We ran HSE06+D3 on MgGa2Se2S2 (R-3m) and found that its volume is 21.7 Å3/atom. We ran r²SCAN on Pr2Ni (C2/m) and found that its volume is 27.7 Å3/atom. We ran r²SCAN on Cd₃InAlO₆ (R3m) and found that its volume is 13.7 Å3/atom. We ran r2SCAN+rVV10 on Ba12In3O4 (Im-3) and found that its volume is 34.7 Å3/atom. We ran r²SCAN on ScInS₃ (R3c) and found that its volume is 21.8 Å3/atom. When BaThN2 (P63/mmc) is calculated with r²SCAN, the volume is 19.6 Å3/atom. When Nb₃C₂ (Fddd) is calculated with r2SCAN+rVV10, the volume is 13.0 Å3/atom. When HgHfS2 (R-3m) is calculated with r2SCAN+D4, the volume is 25.0 Å3/atom. We ran r²SCAN on Dy₂Cr₂C₃ (C2/m) and found that its volume is 13.4 Å3/atom. When La₂MnO₂Se₂ (Cmc2₁) is calculated with r²SCAN, the volume is 20.8 Å3/atom. We ran r2SCAN+U on inverse spinel nickel aluminate (Imma) and found that its volume is 9.5 Å3/atom. We ran r²SCAN on Mn3Au5 (C2/m) and found that its volume is 16.8 Å3/atom.